Within r²SCAN+rVV10+SOC, the point defect Mn_{Ti} in Ti₆Rh₇Al₁₆ [Fm3̄m] (1 out of 6) is found to have an electronic density of states near the Fermi level (within about 0.4 eV) of 0.387 states/eV per atom. Within HSE06, a (101) slab of Sc₃PdGa₂ (≈9-Å-thick layer, film plane {310} in the underlying cubic frame, outermost Ga exchanged for Al) is found to have an electronic density of states near the Fermi level (within about 0.2 eV) of 0.558 states/eV per atom. Within PET-OMat-S (machine-learned potential), Ba₂MgP₂ [Cmc2₁] is found to have a formation energy of -1.0 eV atom⁻¹. Within r²SCAN, the point defect v_{Zr}⁰ (8-fold site) in Zr₁₀Ga₃Sb₃ [P6̄2m] (32-atom cell, chemical potentials of the pure elements) is found to have a ΔEf of 2.2 eV. Within r²SCAN, the point defect N_{O} in Cs₂UO₂Cl₄ (cesium uranyl chloride) [C2/m] (N doping level: 25%) (remark: doubtful: differences from other cells or methods may come from unequal k-meshes, smearings or other settings) is found to have a maximum local spin moment of 0.414 μ_B. Within PBEsol, the point defect Al_{Ga} in Ti₄GaSn [P6̄m2] (1 out of 6) is found to have a substitution energy of 0.3 eV. The point defect S_{Se} in CuAlSeTe [I2₁2₁2₁] (1 out of 8) was studied in LDA, where its substitution energy equals -0.5 eV. Within LDA, the point defect Bi_{Ge} (site 1 of 5) in Sn₄Si₄C₃Ge₅ [P1] (1 out of 10) is found to have an electronic density of states near the Fermi level (within about 0.4 eV) of 0.157 states/eV per atom.